First-principles data

Within HSE, ZnBe2Se3 (Cc) is found to have a calculated minimum direct band gap of 3.81 eV and a calculated band gap with SOC of 3.37 eV.
The (121) surface of YMoO3 (Pnma) was studied in r²SCAN+U (remark: with the H2O split), where its Ead of H2O on a metal(loid) cation equals -2.30 eV and its cation-site adsorption energy of CO relative to that of H2O equals 1.13 eV.